Simulation summary

Crystal, Symmetry, Theory, Linear spin-splitting coefficient of the conduction band [eV Å]
Sr3SbCl3, Pm-3m, r²SCAN + spin-orbit coupling, 0.00
cubic ThTaN3, -, r²SCAN + spin-orbit coupling, 0.00
Sr2ZrTiO6, Fm-3m, r²SCAN + spin-orbit coupling, 0.00
Rb2LiScBr6, #225, r²SCAN + spin-orbit coupling, 0.00
Sr3AsCl3, #221, r²SCAN + spin-orbit coupling, 0.00